Simulation summary

Ba2MgWO6 (space group Fm-3m), on the lattice of Ba2CdWO6 by HSE06 => theoretical band gap 4.23 eV
tetragonal CsInTe$_{2}$ (space group I-4m2) by HSE06 => theoretical band gap 1.42 eV [experimental value: CsInTe2 (I4/mcm): band gap = 2.16 eV]
orthorhombic KMg$_{3}$ZnPAs$_{2}$ (space group Pmm2) by LDA => theoretical band gap 0.93 eV
orthorhombic ScIrGa$_{2}$ (space group Cmcm), +3% uniaxial deformation along [010] by HSE06 => theoretical band gap 0.00 eV
trigonal Zn$_{2}$Hg$_{2}$SeTe$_{3}$ (space group P3m1), biaxially strained by -1.6% in the (10-10) plane by HISS => theoretical band gap 0.66 eV
monoclinic Sn$_{2}$TaNbO$_{7}$ (space group Cm), +3% uniaxial deformation along [001] by HSE06 => theoretical band gap 2.67 eV
4H-SiC by ωB97X => theoretical band gap 8.19 eV [experimental value: band gap = 3.26 eV (4H, indirect)]
monoclinic AgAu$_{5}$In (space group Cm) by optB86b-vdW => theoretical band gap 0.00 eV